Computed values

- Ga$_{4}$Au$_{2}$ReMn in #12: r2SCAN N(E) within ~0.4 eV of E$_{F}$ 0.323 states/eV per atom, spin polarization near E$_{F}$ -0.91 %, largest atomic spin magnetic moment 3.624 μB
- CaScAu4Al2 in R-3m, Si substituting for Al, 1 in 8: r2SCAN unit cell dimension a 4.470 angstrom, c-axis length 26.99 angstrom, average distance from the impurity site to the 6 nearest atoms 2.739 angstrom, ΔV/V (per-atom volumes) 1.129 %
- YSc2Zn in P4mm, neutral Sc vacancy (4-fold site), 32-atom cell: HSE06 N(E) within ~0.4 eV of E$_{F}$ 0.944 states/eV per atom
- HfBaAs$_{2}$ in #194, neutral Vac$_{\mathrm{Hf}}$, 32-atom cell, from the pure elements: MACE-MPA-0 (machine-learned potential) energy of formation 5.09 eV
- MgH6Cu3O6Cl2 in P-3m1, neutral Cl interstitial, 36-atom cell: HSE06 calculated E$_{LUMO}$ − E$_{HOMO}$ 0.000 eV, total magnetic moment per cell 5 μB, largest atomic spin magnetic moment 0.693 μB
- ScInAl, (11-20) film, about 14 Å thick, with Mg for the outermost Al: LDA N(E) within ~0.2 eV of E$_{F}$ 0.620 states/eV per atom
- Y$_{6}$C$_{3}$Se$_{2}$ in #12, neutral Vac$_{\mathrm{Se}}$, 33-atom cell, from the pure elements: PBEsol energy of formation 4.18 eV
- Ni$_{3}$Ti$_{2}$Si$_{4}$ in #64, (110) surface, 9.4 Å film: WC N(E) within ~0.2 eV of E$_{F}$ 0.464 states/eV per atom
- InAl$_{3}$Mg$_{2}$Te$_{8}$ in #6: PET-OMAD-S (machine-learned potential) G$_{VRH}$ 13.22 GPa, Young's modulus (Voigt–Reuss–Hill average) 34.23 GPa, highest zone-center phonon frequency of the computed cell 334.8 1/cm, energy relative to the composition-weighted average of MgAl$_{2}$Te$_{4}$ and MgIn$_{2}$Te$_{4}$ in their Ama2 forms 3.195 meV per atom, Poisson's ratio (Voigt–Reuss–Hill average) 0.295, v$_{L}$ (polycrystal) 3.125 km/s
- Hf2TiTe9 in P-1: rVV10 N(E) within ~0.4 eV of E$_{F}$ 0.375 states/eV per atom, energy relative to the composition-weighted average of HfTe$_{3}$ and TiTe$_{3}$ in their P21/m forms 4.066 meV per atom
- GaInCo$_{4}$Y$_{4}$ in #5: r²SCAN+rVV10 calculated energy gap 0.00 eV
- AgAuSb in #216, (110) surface, 18.2 Å film: HSE06 work function φ 4.86 eV
- MgFeRh4Al2 in P4/mmm: optB88-vdW N(E) within ~0.4 eV of E$_{F}$ 0.364 states/eV per atom, spin polarization near E$_{F}$ -15.63 %, largest atomic spin magnetic moment 3.089 μB
- IrRb$_{2}$O$_{2}$F$_{4}$ in #12: HSE06 (remark: doubtful: the cells may be in different spin or electronic states, so their differences needn't come from the stated change) largest atomic spin magnetic moment 0.371 μB
- Cs4TlCl5 in I4, (110) surface, 22.7 Å film: r2SCAN calculated energy gap 4.59 eV
- TiSi2 in P3212: BLYP N(E) within ~0.4 eV of E$_{F}$ 0.437 states/eV per atom
- RhNiF$_{6}$ in #149, (11-20) surface, 9.5 Å film: HSE06 ionization potential (IP) 8.98 eV
- AgPd$_{2}$Te$_{4}$ in #227, Na$_{\mathrm{Ag}}$, 1 in 8: PBEsol (remark: doubtful) ΔE$_{sub}$ -0.55 eV
- BiY$_{2}$SbO$_{8}$ in #65, (010) surface, 3.6 Å film: mTASK electron affinity χ 4.29 eV
- Sn$_{4}$Nb$_{2}$S$_{6}$Se$_{5}$Cl in #8, close pair: r2SCAN (remark: doubtful: it includes the strain energy of another functional's geometry) defect–defect interaction energy (negative if attractive) -0.181 eV
- Zn$_{2}$SnGeW$_{2}$O$_{12}$ in #147: evGW0@r²SCAN calculated energy gap 4.11 eV
- In$_{4}$As$_{3}$Sb in #1, Ge$_{\mathrm{Sb}}$, 1 in 4: r2SCAN unit cell dimension a 6.187 angstrom, lattice constant b 7.567 angstrom, c-axis length 11.61 angstrom, average distance from the impurity site to the 4 nearest atoms 2.619 angstrom, ΔV/V (per-atom volumes) -1.551 %
- Zr2Pd4ZnAl in P-3m1, In substituting for Pd (next to 4 Pd, 3 Zn and 4 Zr), 1 in 16: PBEsol N(E) within ~0.4 eV of E$_{F}$ 0.567 states/eV per atom
- Ti2NbMoC4 in R-3m, (11-20) surface, 6.1 Å film: HISS (remark: doubtful: it includes the strain energy of another functional's geometry) surface energy per unit area 3.60 J/m²
- NbTaBi$_{2}$O$_{8}$ in #3: HSE06 calculated energy gap 3.49 eV
- Co2PtNi2Al5 in P4mm, neutral Pt-on-Al antisite (next to 5 Al, 4 Ni and 4 Pt), 40-atom cell: HISS N(E) within ~0.4 eV of E$_{F}$ 0.255 states/eV per atom
- Zn$_{3}$STe$_{2}$ in #44, (100) surface, 12.4 Å film: r2SCAN surface energy per unit area 0.32 J/m²
- TiMn$_{2}$S$_{4}$ in #8, (010) surface, 8.0 Å film: GAM total magnetic moment per atom 1.03 μ_B/atom
- Hf2PtSe3Te3, sheet: vdW-DF3-opt2 ionization potential (IP) 5.06 eV
- AgAuZr$_{6}$ in #139: HSE06 N(E) within ~0.2 eV of E$_{F}$ 0.641 states/eV per atom
- Al$_{2}$Cu$_{3}$Ni in #156, Si$_{\mathrm{Al}}$ (site 3 of 4), 6.25% Si: r2SCAN (remark: doubtful: the cells may be in different spin or electronic states, so their differences needn't come from the stated change) N(E) within ~0.4 eV of E$_{F}$ 0.457 states/eV per atom, total magnetic moment per cell 1.923 μB
- BaSrCaFeO6 in F-43m, Sc substituting for Ca, 1 in 4: LDA N(E) within ~0.4 eV of E$_{F}$ 0.523 states/eV per atom, spin polarization near E$_{F}$ -17.97 %, total magnetic moment per cell 15.15 μB, largest atomic spin magnetic moment 2.175 μB